Simulation summary

| Crystal | Symmetry | System | Functional | Remark | Result |
|---|---|---|---|---|---|
| zinc-blende GaAs | F-43m | Sn on Ga's site next to interstitial H, charge +1, spin 1/2, about C3v symmetry, nucleus: As with 3 Ga at 2.47 Å and 1 Sn at 2.60 Å, 2.6 Å from the atom with the most spin, mean of 3 alike | r2SCAN on HSE06 geometries | this charge is never the stable one | quadrupole coupling eQVzz/h of ⁷⁵As 59.9 MHz; net spin on the atom (in its Voronoi cell) 0.071 electrons |
| hexagonal gallium mononitride | - | arsenic incorporated on the nitrogen sublattice neighboring phosphorus incorporated on the nitrogen sublattice, charge +1, spin 1/2, about C1 symmetry, nucleus: As with 4 Ga at 2.29 to 2.35 Å, part of the defect and with the most spin | hybrid DFT (HSE06) | - | quadrupole coupling eQVzz/h of ⁷⁵As 169 MHz; field-gradient asymmetry η 0.21; net spin on the atom (in its Voronoi cell) 0.302 electrons; net s spin on the atom (in its PAW sphere) 0.008 electrons; net p spin on the atom (in its PAW sphere) 0.187 electrons; net d spin on the atom (in its PAW sphere) 0.003 electrons |